DFT results

Formula & System & Method & Remark & Result \\
\hline
amorphous SiO2 surface carrying 4.1 × 10¹⁴ OH/cm² & band of the Si-O stretch of OH bonded to Si (mixed with the motion of the slab's own bonds; the higher in wavenumber of 2 such; 2 modes per cell) at the reacting site after the step O-H* + Hf(NEtMe)4 → O-Hf(NEtMe)3* + HNEtMe, 1.5 nm² per periodic cell & r2SCAN+rVV10 & one small patch, and a learned potential made the glass; the product may have lower forms & avg. bond length (stretching bonds) 1.608 Å; longitudinal interatomic force constant (Cartesian IFC) of the bond 28.7 eV/Å²; share of the assigned vibration in the band 59 % \\
H-passivated Si(100)-2×1 surface made up of H–Si–Si–H dimers & band of the Si-Si stretch of Si bonded to three C and Si (mixed with the motion of the slab's own bonds; one mode per cell) at the reacting site after the step Si-H* + SiMe3Cl → Si-SiMe3* + HCl, 1.2 nm² per periodic cell & rev-vdW-DF2 & the product may have lower forms & avg. bond length (stretching bonds) 2.375 Å \\
H-passivated Ge(100)-2×1 surface made up of H–Ge–Ge–H dimers & band of the Ge-H stretch of GeH bonded to three Ge (4 modes per cell) at the reacting site after the step Ge-H* + Hf(NEtMe)4 → Ge-Hf(NEtMe)3* + HNEtMe, 1.3 nm² per periodic cell & r2SCAN+rVV10 & the product may have lower forms & avg. bond length (stretching bonds) 1.546 Å; longitudinal interatomic force constant (Cartesian IFC) of the bond 14.6 eV/Å² \\
β-Si3N4(0001) covered with NH2 (6.0 nm⁻²) and NH (6.0 nm⁻²) & band of the Si-N stretch of NH2 bonded to Si (mixed with the motion of the slab's own bonds; 2 modes per cell) at the reacting site before the step N-MoF5* + NH3 → N-MoF4(NH2)* + HF (earlier: MoF6 binds at N-H and loses F as HF; one surface proton had also moved), 1.5 nm² per periodic cell & rev-vdW-DF2 & - & avg. bond length (stretching bonds) 1.726 Å \\